DFT results

formula & symmetry & system & theory & remark & VBM depth below vacuum [eV] \\
\hline
platinum(II,IV) oxide & #223 & (111) face, slab thickness = 4.8 Å & hybrid DFT (HSE06) & - & 5.9 \\
Cd6S2Se3Te & P31m & (10-10) surface, 12.9 Å film & DFT-PBEsol & - & 5.7 \\
Ag2Cu3F8 & C2/m & (110) surface, 10.2 Å film & DFT (r2SCAN) & - & 6.7 \\
PbSn$_4$SeTe$_4$ & #139 & (100) face, slab thickness = 8.8 Å & DFT (r2SCAN) & - & 4.6 \\
HfTi$_2$SiC$_4$ & #156 & (11$\bar{2}$0) face, slab thickness = 5.0 Å & r2SCAN+rVV10 & - & 4.0 \\
Nd2Fe2O3Se2 & I4/mmm & (100) surface, 3.9 Å film & DFT (r2SCAN) & - & 4.6 \\
monoclinic ScOF & P21/c & (010) surface, 7.7 Å film & DFT-PBEsol & - & 3.9 \\
Cs$_2$SnBr$_4$I$_2$ & #139 & (100) face, slab thickness = 15.9 Å & AM05 & - & 6.1 \\
PtSSe & R-3m & sheet, 4 layers & DFT (LDA) & - & 5.7 \\
In$_3$GaN$_2$As$_2$ & #8 & (010) face, slab thickness = 7.7 Å & hybrid DFT (HSE06) & - & 5.5 \\
ordered ZrS$_{0.5}$Se$_{1.5}$ & #31 & nanosheet, layer count 4 & r2SCAN+D3(BJ) & doubtful & 5.8 \\
In$_2$AlP$_3$ & #36 & (110) face, slab thickness = 11.9 Å & hybrid DFT (HSE06) & - & 5.9 \\
Ga$_3$NP$_2$ & #44 & (010) face, slab thickness = 21.9 Å & PBEsol+D3(BJ) & - & 5.2 \\
ordered InP$_{0.8}$Sb$_{0.2}$ & - & thin (010)-oriented layer, ~11 Å slab cut parallel to the {110} planes of the cubic parent structure & DFT (LDA) & - & 4.8 \\
Ag$_2$BiSbSe$_4$ & #74 & (110) face, slab thickness = 11.4 Å & DFT-PBEsol & - & 4.5 \\
Cd$_3$Zn$_2$SSe$_4$ & #160 & (11$\bar{2}$0) face, slab thickness = 6.2 Å & optPBE-vdW & - & 5.9 \\
InSnBr$_3$ & #148 & (10$\bar{1}$1) face, slab thickness = 12.8 Å & DFT-PBEsol & - & 5.3 \\
cadmium diarsenide & #92 & (001) face, slab thickness = 5.1 Å & DFT-PBEsol & - & 4.7 \\
LiMgBN$_2$ & #119 & (100) face, slab thickness = 7.6 Å & DFT (LDA) & - & 5.1 \\
Pb$_7$S$_2$Se$_2$Te$_3$ & #2 & (100) face, slab thickness = 8.9 Å & r2SCAN+rVV10 & - & 4.8 \\
double perovskite Sr$_2$LuBiO$_6$ & - & (010) face, slab thickness = 8.9 Å & DFT (r2SCAN) & - & 5.8 \\
SnGe & Pmma & (001) surface, 6.2 Å film, hydrogen-capped & hybrid DFT (HSE06) & - & 5.3 \\
K2OsBr6 & C2/m & (001) surface, 5.9 Å film & DFT (r2SCAN) & - & 5.4 \\
Cd$_4$HgS$_4$Se & #160 & (11$\bar{2}$0) face, slab thickness = 4.2 Å & HISS+SOC & - & 6.7 \\